LiSiB(0001) surface (space group P63mc) by r²SCAN (remark: may be polar) -> surface energy 1.6 J/m2
Sr2ZnSn3(10-13) surface (space group P63/mmc) by r²SCAN -> surface energy 0.7 J/m2
TaCoB2 (space group Pnma), (210) surface, no spin by r²SCAN -> surface energy 2.9 J/m2
CsAlO2 (space group Fd-3m), (331) surface by r²SCAN -> surface energy 1.1 J/m2
C6H14N4(11-1) surface (space group C2/c) by r2SCAN+rVV10 -> surface energy 0.1 J/m2
MnGaB(010) surface (space group Cmmm) by r²SCAN -> surface energy 1.0 J/m2
Se2I2 (space group Aea2), (320) surface by r2SCAN+rVV10 -> surface energy 0.2 J/m2
monazite lanthanum chromate(V), (011) slab by r²SCAN -> surface energy 0.5 J/m2